[MACE-MPA-0 (machine-learned potential)] cubic TaAlRu4 (#216) (remark: without LO-TO splitting): top zone-centre optical mode = 278 cm^-1
[r2SCAN meta-GGA] tetragonal Ga2SiS (#122) (remark: without LO-TO splitting): top zone-centre optical mode = 412 cm^-1